Simulation summary

Formula  Symmetry  Theory  Remark  Formation energy [eV per atom]
Pd5GaP  #123  DFT (r2SCAN)  -  -0.59
TiCuB  Cmcm  optB88-vdW  -  -0.60
Ir3Zn  #187  RPA@PBEsol  doubtful: it includes the strain energy of another functional's geometry  -0.04
SrCa3S4  R-3m  DFT (r2SCAN)  -  -2.47
ordered Na2InP0.5Sb0.5  #38  DFT (PBEsol)  -  -0.14
Au5SiSb  #123  DFT (LDA)  -  -0.01
ScZn3GaO6  #160  DFT (r2SCAN)  -  -2.24
RbIn4I5  I4/m  DFT (r2SCAN)  -  -0.86
PbB2S3F2  #157  r2SCAN+rVV10  -  -1.42
TiMoSi4C6  Pmm2  DFT (r2SCAN)  -  -0.14
GdIr3Pt2  #191  hybrid DFT (HSE06)  -  -0.52
BaSrPdGa  R3m  hybrid DFT (HSE06)  -  -0.58